Calculated properties

- amorphous Ga-Zn oxide (Ga:Zn = 2:1), Ga atom (bonded to 4 O; 3.74 Å from the defect) at an O vacancy with one H 2.6 Å away (charge -1; as H on metal; the missing O was bonded to 3 Ga; the metals nearest to the vacant site are Ga at 1.4 Å, Ga at 1.6 Å, Ga at 2.2 Å, Ga at 3.4 Å and Zn at 3.4 Å): DFT (r2SCAN) (remark: not checked against measurements; a learned potential made the glass; metals trap two of the electrons; without the cell's charged background, about 0.2 eV higher per unit of positive charge; with the core hole its sign may differ) Ga 1s XPS binding energy shift (initial-state approximation) referenced to the mean of all Ga sites in the defect-free film -0.43 eV, initial-state Ga 1s core-level binding energy shift relative to the same atom in the defect-free structure 0.07 eV
- amorphous GaZnO_x (Ga/Zn = 5/1), Ga atom (bonded to 4 O; 3.25 Å from the defect) at interstitial H (charge -1; as a hydroxyl; nearest metals Ga at 2.3 Å, Ga at 2.4 Å, Ga at 2.4 Å, Zn at 2.7 Å and Ga at 3.1 Å): DFT (r2SCAN) (remark: not checked against measurements; a learned potential made the glass; metals trap two of the electrons; includes a lasting rearrangement of the glass; without the cell's charged background, about 0.2 eV higher per unit of positive charge; with the core hole its sign may differ) Ga 1s XPS binding energy shift (initial-state approximation) referenced to the mean of all Ga sites in the defect-free film 0.42 eV, initial-state Ga 1s core-level binding energy shift relative to the same atom in the defect-free structure -0.06 eV